{"compound": "copper peroxide", "space_group": "Pnnm", "method": "HSE06 hybrid DFT", "theoretical bandgap [eV]": 0.0}
{"compound": "Bi2 O7 Sr2", "space_group": "Imma", "method": "r2SCAN+rVV10", "V/N [Å^3/atom]": 15}
{"compound": "H2 Na1 S3", "space_group": "P1", "method": "HSE06 hybrid DFT", "theoretical minimum vertical gap between the valence and conduction bands [eV]": 3.50}
{"compound": "Bi1 K2 Nb1 O6", "space_group": "P23", "method": "r2SCAN meta-GGA", "shear modulus [GPa]": 32, "E [GPa]": 84}